First-principles data

According to DFT-PBEsol, ReRu in R-3m has a volume of 14.0 Å³/atom.
According to SevenNet-0 (machine-learned potential), LaYAl$_{2}$O$_{6}$ in R32 (remark: without LO-TO splitting) has a top optical phonon of 728 cm-1.